Computed values

Calculations on Mg substituting for Si neighboring C substituting for O (MgSi–CO) in α-quartz silicon(IV) oxide (P3₂21, trigonal) (charge state 0, C1 symmetry) with PBEsol at r2SCAN's lattice (remark: the ground state's spin is unsure) yield a length of the defect's C-O bond of 1.351 Å.